Computed values

TASK predicts that AgCd2BS4 (space group Pmn21) has a calculated excess of the least direct gap over the band gap in TASK of 0.01 eV.